Calculations on a free-standing (111) slab of monoclinic (P21/c) HfO2 with 2 cation layers (surface oxygen replaced by fluorine (2 F per O), 4 O exchanged per side per 49 Å²) with r2SCAN+rVV10 (remark: not checked against measurements; it may have no barrier to the lower form; only metastable) yield a mean F–cation distance for F atoms bonded to 1 cation at the surface of 1.91 angstrom, an average Bader charge of surface F bonded to 1 cation of -0.67 e, an average bond length of 2-fold coordinated surface F of 2.08 angstrom, a mean QTAIM charge of surface F with 2 nearest-neighbour cations of -0.73 e, an average bond length of 3-fold coordinated surface F of 2.19 angstrom and a mean QTAIM charge of surface F with 3 nearest-neighbour cations of -0.76 e.
With r2SCAN+rVV10, we obtain for a free-standing (110) film of 8 cation layers cut from monoclinic (P21/c) Hf0.5Zr0.5O2 (Hf and Zr in alternate planes, with 1 × (O replaced by 2 F) on each face per 38 Å² cell) (remark: not checked against measurements) a mean bond length of F bound to 1 cation (at the face with the lower vacuum level) of 1.91 Å, a mean Bader charge of F bound to 1 cation (at the face with the lower vacuum level) of -0.70 e, a mean d(M–F_2c) on the lower-E_vac face of 2.15 angstrom, a mean Bader partial charge of F with cation coordination number 2 at the lower-vacuum-level termination of -0.78 e, a mean d(M–O_3c) on the lower-E_vac face of 2.09 angstrom and a mean Bader partial charge of O with cation coordination number 3 at the lower-vacuum-level termination of -1.29 e.
With r2SCAN+rVV10, we obtain for a free-standing (011) film of 8 cation layers cut from polar orthorhombic (Pca21) ZrO2 (polar axis c, with 1 HF taken up on each face per 38 Å² cell) (remark: not checked against measurements; it may have no barrier to the lower form; only metastable) a mean bond length of F bound to 1 cation (at the polarization's positive face) of 1.93 Å, a mean Bader charge of F bound to 1 cation (at the polarization's positive face) of -0.71 e, a mean bond distance from O to its 3 nearest-neighbor cations at the surface the polarization points toward of 2.12 angstrom, an average Bader charge on O atoms bonded to 3 cations at the positively polarized surface of -1.31 e, a mean bond length ⟨d⟩ between OH and its 2 cation neighbours on the face with positive bound charge of 2.23 angstrom and a mean net charge from Bader analysis of OH with 2 cation neighbours on the polarisation's positive face of -0.72 e.